With HSE06 ΔSCF on r2SCAN+rVV10 geometries, we obtain for a surface Ga atom (bonded to 4 O, and to Cl of the adsorbate; 2.1 Å below the adsorbate-free surface's top heavy atom) beside intact adsorbed HfCl4 on bare a-InGaZnO4 (0.86 nm⁻² coverage) (remark: its lab check passed, but had no case like this; one small patch, and a learned potential made the glass; its calibration, in a metal, may not carry over) a Ga 2p3/2 binding energy (referenced to the vacuum level of the adsorbate-free surface, calibrated to one measured line) of 1123.76 eV.